Simulation summary

formula & space group & system & theory & result \\
\hline
L21 Ni$_2$MnIn & - & neutral vacancy on the Mn sublattice, 32-atom supercell & r²SCAN & mean density of states in a window of roughly ±0.4 eV centred on E$_F$ 0.553 states/eV per atom; spin polarisation near the Fermi level -35.11 %; total magnetization of the cell 34.8 μB; highest spin moment of any atom 3.781 μB \\
PdAu2AgCu2Sn2 & Pm & - & WC & mean density of states in a window of roughly ±0.4 eV centred on E$_F$ 0.316 states/eV per atom; mixing energy relative to Pd$_3$AgCu$_2$Sn$_2$ and Au$_3$AgCu$_2$Sn$_2$ in the Pm structure -8.055 meV atom⁻¹ \\
orthorhombic ordered Hf$_{0.5}$Ti$_{0.5}$Si$_2$ & Amm2 & Ga-for-Si substitution (site 3 of 4), 5% Ga-doped & revPBE & mean density of states in a window of roughly ±0.4 eV centred on E$_F$ 0.260 states/eV per atom \\
tetragonal CaPd$_2$Ge$_2$ & I4/mmm & As-for-Ge substitution, 1/10 substitution & DFT-LDA & mean density of states in a window of roughly ±0.4 eV centred on E$_F$ 0.515 states/eV per atom \\
monoclinic ZrAl$_3$ & C2/m & Ta-for-Zr substitution, 1/8 substitution & GGA-PBE & mean density of states in a window of roughly ±0.4 eV centred on E$_F$ 0.279 states/eV per atom \\
Ti2GeSi3 & C2221 & - & GGA-PBEsol & mean density of states in a window of roughly ±0.4 eV centred on E$_F$ 0.352 states/eV per atom \\
monoclinic Ti$_5$CN$_4$ & C2/m & - & GGA-PBEsol & mean density of states in a window of roughly ±0.4 eV centred on E$_F$ 0.352 states/eV per atom \\
tetragonal Tl$_6$Sb$_5$Bi & P$\bar{4}$m2 & - & GGA-PBE & mean density of states in a window of roughly ±0.4 eV centred on E$_F$ 0.206 states/eV per atom \\
PdAu & R-3m & under +0.8% of biaxial strain in the (0001) plane ({111} on the underlying cubic axes) & r²SCAN & mean density of states in a window of roughly ±0.4 eV centred on E$_F$ 0.586 states/eV per atom \\
Nb$_3$SnS$_8$ & - & nanosheet & WC & mean density of states in a window of roughly ±0.4 eV centred on E$_F$ 0.454 states/eV per atom \\
trigonal ZrTi$_2$C$_3$ & P$\bar{3}$m1 & neutral vacancy on the Zr sublattice, 24-atom supercell & GGA-PBEsol & mean density of states in a window of roughly ±0.4 eV centred on E$_F$ 0.298 states/eV per atom \\
orthorhombic Nb$_2$MoReS$_8$ & Pmm2 & neutral vacancy on the Nb sublattice (site 2 of 2), 24-atom supercell & GGA-PBE & mean density of states in a window of roughly ±0.4 eV centred on E$_F$ 0.563 states/eV per atom \\